{"compound": "TiAg3", "space_group": "P4/nmm", "method": "EAM (force field)", "volume [Å³ per atom]": 17.4}
{"compound": "Ca8Ni3Pt", "space_group": "Pm", "method": "PET-OMat-S (machine-learned potential)", "formation energy [eV per atom]": -0.27}
{"compound": "Nb2Re2S7Te", "space_group": "Pm", "system": "+1.5% uniaxial strain along [010]", "method": "HLE17", "calculated smallest direct gap [eV]": 0.831}
{"compound": "scheelite LuNbO4", "system": "+2.4% (001) biaxial strain", "method": "WC", "calculated band gap [eV]": 3.67}
{"compound": "WMo2S5Te", "space_group": "P3m1", "method": "rev-vdW-DF2", "volume [Å³ per atom]": 18.9}
{"compound": "Sc2Ti2Ir3", "space_group": "R-3m", "method": "GGA-PBEsol", "volume [Å³ per atom]": 17.1}
{"compound": "MgLi2SiS2Se2", "space_group": "C2", "method": "HSE", "mean electron effective mass [electron masses]": 0.30}
{"compound": "Sc2TiZnN", "space_group": "P4/mmm", "system": "-4.5% uniaxial strain along [001]", "method": "N12-SX", "density of states within about 0.2 eV of the Fermi level [states/eV per atom]": 0.345}
{"compound": "NbCo3Te4", "space_group": "P-43m", "method": "PET-OMat-S (machine-learned potential)", "lowest optical phonon at the zone centre (negative if imaginary) [cm⁻¹]": 59.18}
{"compound": "NiAlCl6", "space_group": "C2/m", "system": "+4.5% (100) biaxial strain", "method": "r²SCAN+rVV10", "longest distance from Ni to its first shell of neighbours [Å]": 2.388, "strain normal to the (100) plane [%]": -1.974}
{"compound": "cation-ordered rock-salt Li3NbO4", "method": "G0W0+BSE", "binding energy of the lowest direct exciton [eV]": 1.326, "energy of the lowest bright exciton [eV]": 5.332, "onset of strong absorption (10 per μm) [eV]": 5.368, "reflectance at 589 nm [%]": 10.57, "refractive index at 589 nm": 1.963}
{"compound": "Ag4Ge2S4TeSe", "space_group": "Cm", "system": "+2% (001) biaxial strain", "method": "CAM-B3LYP", "calculated smallest direct gap [eV]": 4.118}